DFT results

The (001) surface of Tl2CdGeSe4 (space group I-42m) (6.7 Å film) was studied in PET-OMAD-S (machine-learned potential), where its γ_surf equals 0.7 J/m2.
an Y2NBi(100) slab (space group P4/nmm, #129) (9.0 Å thick film) was studied in DFT-r2SCAN, where its ionization potential equals 3.3 eV.
Within SOGGA, Ti substituting for Ta in half-Heusler TaCoSn (space group F-43m) (1 in 8) (remark: doubtful: it includes the strain energy of another functional's geometry) is found to have a substitution energy of 0.0 eV.
The (001) surface of Rb2PdH2 (space group I4/mmm) (6.3 Å film) was studied in DFT-PBEsol, where its electron affinity (EA) equals 0.8 eV.
Within vdW-DF3-opt1, a Mg2InBi(100) slab (space group Pmmn, #59) (13.3 Å thick film) (remark: doubtful: the cells may differ in a second way, such as a distortion that only some of them made, so their differences needn't come from the stated change) is found to have a work function Φ of 4.0 eV.
La3CeCo2Ni2N2 (space group Fmmm, #69) was studied in DFT-PBEsol (remark: doubtful: the cell and its end members may not have kept one structure), where its energy relative to the composition-weighted average of La2CoNiN and Ce2CoNiN in their P4/mmm forms equals 15.44 meV per atom.
Within OFR2, ZrTiPd2Cu2In2 (space group P-4m2, #115) is found to have a density of states within about 0.4 eV of the Fermi energy of 0.467 states/eV per atom.
a Ti2Nb(001) slab (space group I4/mmm, #139) (13.1 Å thick film) was studied in DFT-r2SCAN, where its density of states within about 0.2 eV of the Fermi energy equals 1.717 states/eV per atom.
Within r2SCAN+D3(BJ), the point defect Zn_Ga in LaPt4CuGa2 (space group R-3m, #166) (25% Zn doping) is found to have a density of states within about 0.4 eV of the Fermi energy of 0.399 states/eV per atom.
MgBi2F12 (space group P-1, #2) was studied in HSE12s, where its calculated VBM–CBM gap equals 5.3 eV.
Within DFT-r2SCAN, a Sc3Rh2In3(10-10) slab (space group P-62m, #189) (19.2 Å thick film) is found to have a work function Φ of 3.5 eV.
Within rVV10, the point defect Pb_Ga (site 4 of 4) in Ga4SeS3 (space group C2/m, #12) (1/24 substitution) (remark: doubtful: the moment doesn't fit the electron count, so bands are partly filled on this k-mesh) is found to have a calculated largest energy gap near the Fermi level of 0.312 eV and a calculated energy separation between the highest filled and lowest empty states of 0.000 eV.
Within DFT-r2SCAN, the (11-20) surface of LiLuSTe (space group P3m1) (10.2 Å film) is found to have a γ_surf of 0.6 J/m2.
Within DFT-r2SCAN, a neutral Ni-on-Br antisite in CsNiC2N2Br (space group I4/mmm) (28-atom cell) (remark: doubtful: the cell, or its vacuum, may be too small for this result) is found to have an average outward relaxation of the first-neighbor shell around the defect of -0.251 Å and a largest displacement magnitude among host-lattice atoms of 0.355 Å.
The point defect Ge_Sb (next to 6 Zr) in HfZrBiSb (space group P-3m1, #164) (1/8 substitution) was studied in LDA+SOC, where its density of states within about 0.4 eV of the Fermi energy equals 0.388 states/eV per atom.
a Ti4Fe5Al(110) slab (space group P4/mmm, #123) (8.2 Å thick film) was studied in DFT-r2SCAN (remark: doubtful), where its average nearest-neighbor distance ⟨d_NN⟩ equals 2.506 Å, its z_max − z_min of the slab's atomic positions equals 7.521 Å and its minimum atomic pair distance r_min equals 2.439 Å.
Within rev-vdW-DF2, the point defect Ba_Cs in CsRbZn2P2 (space group P-3m1, #164) (1/4 substitution) (remark: doubtful: it includes the strain energy of another functional's geometry) is found to have a substitution energy of -0.3 eV.
Within DFT-r2SCAN, a FeCoNi3(001) slab (space group Cmcm, #63) (3.5 Å thick film) is found to have a net magnetization of 1.5 μB per atom.
The (11-20) surface of CdHgZnTe3 (space group P3m1) (9.0 Å film) was studied in r2SCAN+D3(BJ), where its ionization potential equals 5.4 eV.
a B20 MnSi(001) slab (space group P2_13, #198) (4.5 Å thick film) was studied in DFT-PBEsol, where its work function Φ equals 4.5 eV.
Within HSE12s, a Fe5Sn(100) slab (space group C2/m, #12) (14.3 Å thick film) is found to have a calculated VBM–CBM gap of 0.0 eV.
Within DFT-HSE06, the point defect F_O (next to 2 Ge) in melilite-type Ba2CuGe2O7 (1/28 substitution) is found to have a total spin magnetic moment of the cell of 3 Bohr magnetons.
Within r2SCAN+D3(BJ), Cs2PtCl2Br2 (space group Pmm2, #25) (remark: doubtful) is found to have a directional harmonic mean hole mass ⟨1/m_h*⟩⁻¹ of 4.552 m₀.
Within DFT-HSE06, the point defect V_F^{0} (5-fold site) in Cs2ZnF5 (space group P4/mmm, #123) (32-atom simulation cell, with respect to the elemental phases) (remark: doubtful: it includes the strain energy of another functional's geometry) is found to have a formation energy E_f of -0.5 eV.
Within DFT-r2SCAN, the point defect Mo_Nb in NbCu2 (space group P6/mmm, #191) (1/12 substitution) (remark: doubtful) is found to have a substitution energy of 1.0 eV.
Within DFT-HSE06, a BaMgO2(010) slab (space group Pnma, #62) (6.9 Å thick film) (remark: doubtful: the cells may differ in a second way, such as a distortion that only some of them made, so their differences needn't come from the stated change) is found to have an electron affinity (EA) of 2.2 eV.
The (001) surface of TiVN (space group P21/c) (8.6 Å film) was studied in MS-B86bl (remark: doubtful: it includes the strain energy of another functional's geometry), where its γ_surf equals 2.8 J/m2.
a Zr2TiGeO8(100) slab (space group Cmmm, #65) (9.9 Å thick film) was studied in DFT-r2SCAN, where its electron affinity (EA) equals 6.3 eV.
Within optPBE-vdW, a MgHf4Zn5(110) slab (space group P4/mmm, #123) (6.9 Å thick film) (remark: doubtful: it includes the strain energy of another functional's geometry) is found to have a γ_surf of 1.5 J/m2.
Within PBEsol+D3, ZnInSiN3 (space group Cc, #9) (remark: doubtful: it includes the strain energy of another functional's geometry) is found to have a ΔH_f of -0.6 eV per atom.
an InAlTe3(010) slab (space group P2_1/c, #14) (12.2 Å thick film) was studied in r2SCAN+D4, where its electron affinity (EA) equals 4.6 eV.
Within r2SCAN+rVV10, the point defect Sb_Pb (site 2 of 3) in Pb4S3Te (space group Cm, #8) (12.5% Sb doping) is found to have a unit-cell edge length a of 8.702 Å, a unit-cell edge length b of 8.775 Å, a c lattice constant of 7.781 Å, an average distance from the dopant site to its 6 nearest neighbors of 3.024 Å and a change in average atomic volume of -0.201 %.